Simulation summary

Calculations on WRh3Zn2 (P4/mmm) with r2SCAN yield a bare conduction-electron plasma energy E_p of 6.06 eV, a lowest unscreened intraband plasma energy over electric-field directions of 4.82 eV, a lowest plasmon energy of 20.44 eV, a −Re(ε)/Im(ε) at a wavelength of 633 nm of 0.08, an α_s (opaque sample) of 36 % and a luminous transmittance of a 10 nm thick film of 19 %.
Calculations on Ba2Cd2O2TeS (P3m1) with r²SCAN+rVV10 yield a theoretical minimum direct band gap of 1.06 eV and a bandgap calculated with spin–orbit coupling (SOC) of 0.79 eV.
Calculations on YMg5In6 (Immm) with r2SCAN yield a Fermi-level density of states of 0.39 per eV per atom.
Calculations on Ti5Tc4Cu (P4/mmm) with r2SCAN yield a Fermi-level density of states of 0.83 per eV per atom.
Calculations on Cs3Ca2NpS6 (C2/m) with r²SCAN+rVV10 yield a ΔE_f of -1.86 eV per atom.
Calculations on Ca2Mg3Si4 (C2/m) with r2SCAN yield an average volume per atom of 21.4 Å³/atom.
With HSE06, we obtain for PbHSe (P21/c) a theoretical minimum direct band gap of 1.82 eV, a bandgap calculated with spin–orbit coupling (SOC) of 1.35 eV and a theoretical smallest direct gap including spin–orbit coupling (SOC) of 1.35 eV.
With r²SCAN+rVV10, we obtain for RbLiPaS3 (Cmcm) an average Bader charge of Rb of 0.83 e, an average Bader charge of Li of 0.87 e, an average Bader charge of Pa of 2.22 e and an average Bader charge of S of -1.31 e.
With r2SCAN, we obtain for LaFe3Si2 (P63/mmc) a mean Bader basin volume V_Bader of La of 22.8 Å3, a mean Bader basin volume V_Bader of Fe of 13.1 Å3 and a mean Bader basin volume V_Bader of Si of 18.0 Å3.
Calculations on Hf3ZnAl2 (P4/mmm) with r2SCAN yield a N(E_F) with SOC of 0.82 per eV per atom and a cohesive energy with SOC of 4.77 eV per atom.
Calculations on Mg6Pd5As (Immm) with r2SCAN yield a bare conduction-electron plasma energy E_p of 4.65 eV, a lowest unscreened intraband plasma energy over electric-field directions of 4.37 eV, a lowest plasmon energy of 13.95 eV, a −Re(ε)/Im(ε) at a wavelength of 633 nm of 0.66, an α_s (opaque sample) of 30 % and a luminous transmittance of a 10 nm thick film of 28 %.
Calculations on manganese aluminum (Pmma) with r2SCAN yield a ρλ figure of merit along the worst transport axis of 22.7 ×10⁻¹⁶ Ω m².
With r2SCAN, we obtain for KRu(PO4)2 (P-1) an E_above_hull of 0.0 meV atom⁻¹, a cohesive energy of 5.05 eV per atom and a ρ_calc of 3.28 g/cm3.
With r²SCAN+rVV10, we obtain for Sr2IrCu (R3m) a plasma energy of 2.33 eV, a r.m.s. Fermi speed of 3.34 ×10⁵ m/s, a product of resistivity and mean free path of 39.4 ×10⁻¹⁶ Ω m², a minimum unscreened plasma frequency of 2.10 eV, a ħω_p (max) of 2.74 eV and a ρ_0λ along the best axis of 39.1 ×10⁻¹⁶ Ω m².
With HSE06, we obtain for Rb2CaNiBr6 (Fm-3m) a theoretical minimum direct band gap of 3.49 eV.
Calculations on Y6ZnGa2 (Immm) with r2SCAN yield a Fermi-level density of states of 0.56 per eV per atom.
With r2SCAN, we obtain for Y2Zn (Pnma) a 4d orbital population per Y atom (occupied states) of 2.3, a centroid of the occupied Y 4d PDOS (E_F = 0) of -1.34 eV, a 3d orbital population per Zn atom (occupied states) of 9.9 and a centroid of the occupied Zn 3d PDOS (E_F = 0) of -7.15 eV.
Calculations on LaYIr2Al (Imm2) with r2SCAN yield an EFG tensor eigenvalue V_zz for Al of 4.51 ×10²¹ V/m², an EFG asymmetry (Al) of 0.46, an Al quadrupolar coupling constant C_Q (absolute value) of 16.0 MHz and a highest Al NQR frequency of 4.62 MHz.
With r2SCAN, we obtain for Zr2RuGa8 (P4/mmm) a σ_abs/V for a small spherical nanoparticle in water at λ = 400–700 nm of 13 μm²/μm³ and a σ_abs/V for a small spherical nanoparticle in water at λ = 700–1350 nm of 5.3 μm²/μm³.
Calculations on CsSi2BO6 (I41/acd) with r2SCAN yield a mean Bader basin volume V_Bader of Cs of 34.5 Å3, a mean Bader basin volume V_Bader of Si of 2.7 Å3, a mean Bader basin volume V_Bader of B of 1.1 Å3 and a mean Bader basin volume V_Bader of O of 16.1 Å3.
With r²SCAN+rVV10, we obtain for C6H18CoHgN4S5Sb2 (P-1) a 3d orbital population per Co atom (occupied states) of 7.3, an occupied Co 3d band center relative to the valence band maximum of -1.96 eV, a 5s orbital population per Sb atom (occupied states) of 1.8, an occupied Sb 5s band center relative to the valence band maximum of -8.36 eV, a 5p orbital population per Sb atom (occupied states) of 2.1 and an occupied Sb 5p band center relative to the valence band maximum of -3.10 eV.
Calculations on C6H6CdN8O4 (C2/c) with r²SCAN+rVV10 yield an elastic tensor component C11 of 69.8 GPa, an elastic tensor component C12 of 17.0 GPa, an elastic tensor component C13 of 20.9 GPa, an elastic tensor component C22 of 20.2 GPa, an elastic tensor component C23 of 22.8 GPa and an elastic tensor component C33 of 41.4 GPa.
Calculations on ZrTi2Pd9 (P4/mmm) with r2SCAN yield an elastic tensor component C11 of 281 GPa, an elastic tensor component C12 of 149 GPa, an elastic tensor component C13 of 151 GPa, an elastic tensor component C33 of 280 GPa, an elastic tensor component C44 of 111 GPa and an elastic tensor component C66 of 111 GPa.
Calculations on C24H37AuCl4O10 (P-1) with r²SCAN+rVV10 yield an average Bader charge of Au of 0.81 e, an average Bader charge of H of 0.13 e, an average Bader charge of C of 0.32 e, an average Bader charge of O of -1.17 e and an average Bader charge of Cl of -0.42 e.